We ran revPBE on Ti3Hf (P6_3/mmc) and found that its density of states N(E) averaged over approximately EF ± 0.2 eV is 1.063 states/eV per atom.
We ran r²SCAN on V5C2N3 (R-3m) (at 8 GPa) and found that its density of states N(E) averaged over approximately EF ± 0.2 eV is 0.593 states/eV per atom.
We ran r²SCAN on AuGa2 (Fm-3m) and found that its density of states N(E) averaged over approximately EF ± 0.2 eV is 0.289 states/eV per atom and its average electron speed at the Fermi level is 11.71 10⁵ m/s.
When NiAuAgPb (R-3m) (pressure: 5 GPa) is calculated with GGA-PBE, the density of states N(E) averaged over approximately EF ± 0.2 eV is 0.438 states/eV per atom.